Simulation summary

Cd3SeTe2 [Imm2, no. 44], +0.75% biaxial strain parallel to (010) by HSE06@PBE -> calculated band gap 1.21 eV
HfSSe [Cm, no. 8] by PBE0 -> calculated band gap 1.47 eV
aluminum nitride by B3LYP -> calculated band gap 6.02 eV; vs lab value: band gap = 6.2 eV (wurtzite, 300 K, direct)
TaNb3As2P2 [Cm] by B3LYP -> calculated band gap 0.00 eV
stannous oxide, 2D sheet by MS2 -> calculated band gap 3.19 eV
GaAl2Sb3 [P3m1] by revPBE -> calculated band gap 0.62 eV
Pb2Si [Imm2, no. 44], uniaxial strain ε = -1.5% along [100] by DFT-PBE -> calculated band gap 0.00 eV
orthorhombic Ca2Si [Pnma], +1.8% shear strain between [100] and [010] by DFT (r2SCAN) -> calculated band gap 0.53 eV; vs lab value: unstrained Ca2Si (Pnma): band gap = 0.9 eV (298 K)
hexagonal boron nitride by vdW-DF2 -> calculated band gap 3.67 eV; vs lab value: band gap = 6.4 eV (hexagonal, approximate)
ordered Hf0.5Zr0.5O2 [P-4m2, no. 115], (001) in-plane biaxial strain of +2.4%, no out-of-plane cell relaxation by SCAN -> calculated band gap 4.34 eV
CsCrP2Se7 [C2, no. 5], uniaxial strain ε = +1% along [100] by SCAN -> calculated band gap 1.39 eV
lithium calcium germanate [I-42m, no. 121], -1% biaxial strain parallel to (001) by HSE06@PBE -> calculated band gap 6.20 eV